Simulation summary

r2SCAN+rVV10 run on wurtzite MgTe in No. 186 finished: density = 3.77 g/cm³, energy above competing phases = -493 meV/atom, cohesive energy = 3.19 eV/atom; vs experimental value: density 3.85 g/cm³ (wurtzite); MgTe (phase not stated): cohesive energy 571 kJ/mol (heats of formation)